Calculated properties

## rhombohedral ZnPbTe2 (R-3m, rhombohedral)
PBEsol results
volume: 27.5 Å³/atom

## trigonal ordered Ge0.25Si0.75O2 (P312, trigonal), P312 order with 50% unlike pairs
rigid-ion Morse (force field) results
energy relative to the P3 order: -0.058 meV/atom